formula & case & theory & remark & result \\
\hline
decomposition of surface-bound CH$_3$Cl to surface-bound CH$_3$ and chlorine adatom on Cu(111) & - & rev-vdW-DF2 & this method missed its lab check & activation barrier from the adsorbed reactant 0.80 eV; energy of the transition state relative to the gas-phase reactant 0.48 eV \\
dissociation equilibrium [Fe(C$_2$H$_7$NO)(H$_2$O)$_4$]²⁺ ⇄ H⁺ + [Fe(C$_2$H$_7$NO)(OH)(H$_2$O)$_2$]⁺ + H$_2$O in aqueous medium & ligand, in any protonation state: ethanolamine & ωB97M-V/C-PCM//B3LYP-D4 with no outer waters and a literature proton hydration energy & the same calculation in ωB97M-V/SMD missed its lab check & pKa at 25 °C 6.6 \\